SiH3Cl* → SiH2Cl* + H* on the Si-terminated tetragonal WSi2(112) surface; RPBE//rev-vdW-DF2 (remark: the saddle is mainly another motion than the bond's breaking); transition-state energy referenced to the vapor-phase reactant 0.46 eV
elementary step TiI4* → TiI3* + I* on the Si termination of C54-TiSi2(111) at 8.8 nm⁻² Si precoverage, 1.36 nm² cell; RPBE//rev-vdW-DF2; transition-state energy referenced to the vapor-phase reactant 0.71 eV
MoO2I2* → MoO2I* + I* on the Si-terminated tetragonal MoSi2(112) surface; RPBE//rev-vdW-DF2 (remark: the barrier may be too low, as DFT didn't follow the whole path; the top lies below the separated reactants or products); transition-state energy referenced to the vapor-phase reactant -1.46 eV
decomposition of HCOOH* to HCOO* + H* on the (0001) surface of ruthenium precovered with ethylbenzene at 1.3 molecules per square nanometer, 1.59 nm² cell, PhEt: ethylbenzene; r2SCAN+rVV10//rev-vdW-DF2 (remark: the same calculation in rev-vdW-DF2 missed its lab check on clean surfaces' barriers; any barrier to entering the layer is left out); transition-state energy referenced to the vapor-phase reactant -0.68 eV
reaction Rh(MeCp)(chd)* → Rh(MeCp)* + chd* on Rh(111), chd: 1,3-cyclohexadiene; RPBE//rev-vdW-DF2 (remark: the saddle is mainly another motion than the bond's breaking); transition-state energy referenced to the vapor-phase reactant 1.65 eV
reaction Cu(hfac)2* → Cu(CF3C(O)CC(CF3)O)(hfac)* + H* on Al-terminated θ-CuAl2(001) precovered with 21.9 Cu per nm², 1.83 nm² cell, hfac: hexafluoroacetylacetonate; RPBE//rev-vdW-DF2 (remark: the surface itself rearranges; counts from the reactant's rearranged layer; the layer is metastable); transition-state energy referenced to the vapor-phase reactant 1.42 eV
dissociation of adsorbed BH3 into adsorbed BH2 and H on F-precovered Mo(110) (10.7 F atoms per nm²), 1.12 nm² cell; optB88-vdW//rev-vdW-DF2 (remark: the same calculation in rev-vdW-DF2 missed its lab check on clean surfaces' barriers; the layer has a lower arrangement that the search missed; the layer rearranges into a higher form than its reference, and a lower one may exist; any barrier to entering the layer is left out); transition-state energy referenced to the vapor-phase reactant -2.16 eV
reaction Ir(acac)3* → Ir(CH3C(O)CC(CH3)O)(acac)2* + H* on Ir(111) precovered with 5.0 O per nm², 1.61 nm² cell, acac: acetylacetonate; rev-vdW-DF2 (remark: this method missed its lab check on clean surfaces' barriers; any barrier to entering the layer is left out); transition-state energy referenced to the vapor-phase reactant -0.98 eV